compound & symmetry & theory & result \\
\hline
WPt$_{2}$Cu & P4/mmm & r2SCAN & states at Fermi level with spin-orbit coupling 0.45 per eV per atom; cohesive energy with spin-orbit coupling 5.70 eV/atom \\
NiCo(TeO3)2 & C2 & r2SCAN+U & elastic constant (C46) 2.1 GPa \\